DFT results

cassiterite (SnO2), Ag dopant on a Sn site, charge 0, spin 1/2, about C2h symmetry, nucleus: Ag with 6 O at 2.02 to 2.17 Å, part of the defect and with the most spin; PBEsol on HSE06 geometries (remark: transition-metal guests' couplings missed their lab check; the orbital term is left out, and may be large); (A∥ − A_iso)/2 for ¹⁰⁷Ag -22.6 MHz
MgO (Fm-3m), Ag on Mg's site, charge +2, spin 1/2, about D4h symmetry, nucleus: Ag with 6 O at 2.02 to 2.17 Å, part of the defect and with the most spin; DD-PBE0 on HSE06 geometries (remark: transition-metal guests' couplings missed their lab check; the orbital term is left out, and may be large); (A∥ − A_iso)/2 for ¹⁰⁷Ag -23.3 MHz